compound, symmetry, case, method, remark, result
TiMnGaC, No. 187, -, r2SCAN, doubtful, spin polarization near the Fermi level 8.13 %
Cs3Li2Br5, Cm, "I substituting for Br (3-fold site), 1 in 15", r2SCAN, -, substitution energy 0.71 eV
Sc2Cu2In, No. 127, "(100) facet, film thickness 3.6 Å", LDA, -, work function φ 3.69 eV
Tl4InI5, No. 71, "(010) facet, film thickness 13.7 Å", r2SCAN, -, surface energy σ 0.08 J m⁻²
WIr3, -, "(100)-oriented slab, approximately 9 Å in thickness, {0001}-oriented in the parent hexagonal frame, cobalt in place of the outermost iridium", PBEsol, -, computed Eg 0.00 eV
MgHgSeTe, No. 25, -, r2SCAN, -, a-axis lattice constant 4.482 Å; lattice parameter b 4.485 Å; cell parameter along the c axis 6.189 Å
Mn2Co3Ge, No. 164, "Al substituting for Ge, site fraction 1/6", PBEsol+DMFT, -, long-time d-shell moment in the paramagnet (maximum over sites) 3.325 μB; largest instantaneous d-shell magnetic moment 3.530 μB
TiCu2Al4, No. 160, "(11-20) facet, film thickness 5.6 Å", r2SCAN, -, electronic density of states near the Fermi level (within about 0.2 eV) 0.476 states/eV per atom